Computed values

r2SCAN+rVV10 gives Ag(111) on matlockite-structured LaOCl(001) an interfacial distance of 2.96 angstrom.